Simulation summary

crystal & space group & system & functional & remark & vacuum work function [eV] \\
\hline
Ni$_{2}$PdPt & R$\bar{3}$m & (11$\bar{2}$0) facet, 5.3 Å thick layer & r2SCAN & - & 4.80 \\
SrNbO3 & Pnma & (100) surface, 8.5 Å film & r²SCAN+rVV10 & - & 2.86 \\
CuPd$_{2}$Hf & Pmmn & (100) facet, 6.8 Å thick layer & HSE06 & doubtful & 4.19 \\
Rh2In3 & - & (0001) film, about 11 Å thick, with Ga for the outermost In & HSE06 & - & 4.60 \\
IrNiSi & F-43m & (110) surface, 11.5 Å film & HSE06 & - & 5.04 \\
WO2F2 & - & sheet & optPBE-vdW & doubtful & 9.30 \\
PtSSe & - & selenium-site chlorine in a sheet, substitution level 1/12 & PBEsol & doubtful & 4.98 \\
CuAg$_{4}$Mg$_{5}$ & P4/mmm & (110) facet, 9.1 Å thick layer & HSE06 & - & 3.99 \\
Pt$_{5}$Y$_{4}$Ca & P4/mmm & (101) facet, 13.5 Å thick layer & r2SCAN & - & 3.66 \\
AgTi$_{2}$ & I4/mmm & (101) facet, 14.1 Å thick layer & PBEsol & - & 3.49 \\
MnPdSrGe$_{2}$ & I$\bar{4}$m2 & (100) facet, 4.3 Å thick layer & HISS & - & 3.43 \\
GaRh$_{2}$Mn & Fm$\bar{3}$m & (110) facet, 4.2 Å thick layer & PBEsol+SOC & - & 4.75 \\
GaTi$_{2}$C MAX phase & - & (10$\bar{1}$0) facet, 10.5 Å thick layer & HSEsol & - & 3.73 \\
Mg5Sb & Cmmm & (100) surface, 8.9 Å film & HSE06 & - & 3.82 \\
AgMg$_{3}$Sr$_{4}$ & P4/mmm & (110) facet, 11.4 Å thick layer & r²SCAN+rVV10 & - & 2.85 \\
Pd3Cu & P63/mmc & (0001) surface, 8.9 Å film & r2SCAN & - & 5.08 \\